DFT results

MgCdPt2In2 (space group P-4m2), +2% biaxial strain in the (001) plane; rMS-RPBEl; DOS near E_F (about ±0.2 eV): 0.422 states/eV per atom